Simulation summary

ordered AlAs0.25Sb0.75 (Cm) | SevenNet-0 (machine-learned potential) | lowest zone-center optical phonon frequency (negative if imaginary): 57.12 1/cm
zinc-blende AlAs, neutral Al vacancy, 32-atom simulation cell, As-rich chemical potentials | SevenNet-0 (machine-learned potential) | E_form: 1.30 eV
ordered Ge0.5Si0.5S2 (I-4) | HSE06@PBE | calculated maximum bandgap in the neighbourhood of the Fermi energy: 3.347 eV | calculated highest occupied to lowest unoccupied eigenvalue gap: 3.347 eV
cubic SrTiO3 (Pm-3m), neutral interstitial O, 40-atom cell, chemical potentials of the pure elements | r2SCAN meta-GGA | E_form: 4.02 eV
Cd3Hg3S2Se4 (P3m1) | TPSS | calculated highest occupied to lowest unoccupied eigenvalue gap: 0.000 eV
beta-RuP4(001) slab, 11.6 Å thin film | DFT (PBE) | electron affinity χ: 4.70 eV
ScLaBiFeO6 (R3) | AM05+U (remark: not the ground state) | hole effective mass m_h* harmonically averaged over directions: 1.821 m0 | maximum local spin moment: 4.256 μB
Hf2TiSi3C6 (P31m) | PW91 | calculated E_gap: 1.12 eV